HSE predicts that an As vacancy near the interface of HfO2 on GaAs(110) (5.0 Å into the GaAs from interface 1, the upper (110) face of GaAs against HfO2, at a site bonded to 4 Ga) (remark: one site in one model; one charge is only metastable; the defect moves or rebonds away from this site; this method missed its lab check; includes rebonding) has a vertical charge transition level above the GaAs VBM (charge -1 → -2) of 1.61 eV, a Franck-Condon shift in the final state of the -1 → -2 charge transition of 0.35 eV, a vertical charge transition level above the GaAs VBM (charge -2 → -1) of 0.33 eV, a Franck-Condon shift in the final state of the -2 → -1 charge transition of 0.94 eV and a ΔQ (-1/-2) of 20.5 amu^½ Å.